AgW2 (space group Fmmm, no. 69), (010) surface plane, 11.1-Å-thick slab by PBE → theoretical band gap 0.00 eV